{"compound": "ZnSnPAs", "space_group": "P3m1", "method": "MACE-MPA-0 (machine-learned potential)", "bulk elastic modulus [GPa]": 51}